Simulation summary

Task: estimate the r2SCAN+D3(BJ) result for Pt2S2SeTe (P21/m).
Answer: unit-cell parameter a 5.346 Å, b-axis lattice constant 3.710 Å and cell length c 12.83 Å

Task: estimate the PBEsol result for PbCl3 (Fm-3m).
Answer: shear modulus (VRH average) 9.87 GPa, E_VRH 26.44 GPa, elastic stiffness coefficient c11 73.35 GPa, elastic stiffness coefficient c12 4.70 GPa, elastic stiffness coefficient c44 2.75 GPa and Hill-averaged Poisson ratio 0.340

Q: What does PBEsol give for substitutional Bi on the Ti site in TiSi2 (titanium disilicide) (P3212) (1 out of 9)?
A: The average DOS within approximately ±0.4 eV of the Fermi level is 0.416 states/eV per atom.

Q: What does PBEsol+D3(BJ) give for Cd3ZnHgSeTe4 (Pm)?
A: The calculated band gap Eg is 0.2 eV.

Q: What does HSE06 give for As substituting for Te in Mg3Se2Te (Cc) (1 in 8)?
A: The energy of substitution is 2.2 eV.

Q: What does HSEsol give for a 2D form of HfZrTiS6?
A: The E_vac − E_CBM is 5.4 eV.

Q: What does r2SCAN+rVV10 give for substitutional Sb on the Ti site (site 3 of 3) in PbTi3O7 (P21/m) (1 out of 12)?
A: The total magnetic moment per cell is 1 Bohr magnetons and the largest single-site spin moment (m_max) is 0.127 Bohr magnetons.

Task: estimate the r2SCAN result for MgCd2ZnTe4 (Pmm2).
Answer: unit-cell parameter a 4.531 Å, b-axis lattice constant 9.097 Å and cell length c 6.427 Å

Q: What does HSE06 give for an In2Ga2AsSb3(11-20) slab (P3m1) (8.8 Å thin film)?
A: The calculated band gap Eg is 1.5 eV.

Q: What does HSE06 give for a Zr2Ru3PdSi3(010) slab (Amm2) (10.9 Å thin film)?
A: The WF is 3.7 eV.

Task: estimate the r2SCAN result for the (11-20) surface of RbLaS2 (R-3m) (4.3 Å film).
Answer: E_vac − E_CBM 1.5 eV

Task: estimate the r2SCAN result for Hf3CrCo8 (R3m).
Answer: average DOS within approximately ±0.4 eV of the Fermi level 0.877 states/eV per atom, spin polarization near EF -39.48 % and largest single-site spin moment (m_max) 3.357 Bohr magnetons

Task: estimate the LDA result for a Ti4InGeN2(11-20) slab (P-6m2) (7.6 Å thin film) (remark: doubtful: it includes the strain energy of another functional's geometry).
Answer: surface energy per unit area 2.2 J/m²

Task: estimate the r2SCAN result for a Ta3Mo4(0001) slab (R-3m) (13.0 Å thin film).
Answer: surface energy per unit area 3.7 J/m²

Q: What does r2SCAN give for a RuFeP4(110) slab (P2/m) (12.2 Å thin film)?
A: The surface energy per unit area is 1.6 J/m².

Task: estimate the rMS-RPBEl result for a CaPdAgSi2(100) slab (I-4m2) (8.4 Å thin film) (remark: doubtful).
Answer: average DOS within approximately ±0.2 eV of the Fermi level 0.479 states/eV per atom